Simulation summary

DFT-r2SCAN run on Hf2Al3 (space group Fdd2), neutral Al vacancy (11-fold site), 30-atom cell finished: density of states N(E) averaged over approximately E_F ± 0.4 eV = 0.538 states/eV per atom
DFT-PBE run on hexagonal Cd2Mn3O8 (space group P63mc), neutral Cd vacancy (V_Cd) (6-fold site), periodic cell with 26 atoms finished: total magnetization of the cell = 16 Bohr magnetons, largest local magnetic moment (spin contribution) = 2.582 Bohr magnetons
DFT-HSE06 run on monoclinic Cu3In2O6Sc (010) (space group C2/m), film thickness 14.8 Å finished: calculated direct gap E_g,dir = 1.733 eV
r2SCAN+rVV10 run on rhombohedral HLi (space group R-3m), neutral H vacancy (V_H), -2.4% biaxial (111) strain, 54-atom supercell, H-rich conditions (remark: doubtful: it includes the strain energy of another functional's geometry) finished: E_f = 1.6 eV
DFT-PBEsol run on PbSi2N4 (space group I-42d), Ga substituting for Pb, 1 in 4 (remark: doubtful: the moment doesn't fit the electron count, so bands are partly filled on this k-mesh) finished: total magnetization of the cell = 0.814 Bohr magnetons, largest local magnetic moment (spin contribution) = 0.025 Bohr magnetons
DFT-PBE run on Ba3Pd6P3SbAs2 (space group Cm) finished: density of states N(E) averaged over approximately E_F ± 0.4 eV = 0.400 states/eV per atom
DFT-PBEsol run on trigonal CCdSiTe (space group P3m1) finished: a-axis length = 3.859 Å, cell length c = 6.761 Å
WC run on trigonal ordered Cd0.5Hg0.5S (space group P3m1), neutral S self-interstitial (S_i), periodic cell with 36 atoms finished: calculated HOMO-LUMO gap = 0.053 eV